Simulation summary

At the rev-vdW-DF2 level, an AbA BcB AbA BaB stacked WS2 homostructure of 4 layers (stacking notation starts at the bottom, capitals mark anions) (remark: not checked against measurements) shows an average electrostatic potential at the atoms of layer 2 relative to those of layer 1 (layers numbered from the bottom) of -51.4 mV, an average electrostatic potential at the atoms of layer 3 relative to those of layer 2 (layers numbered from the bottom) of 59.8 mV and an average electrostatic potential at the atoms of layer 4 relative to those of layer 3 (layers numbered from the bottom) of -8.3 mV.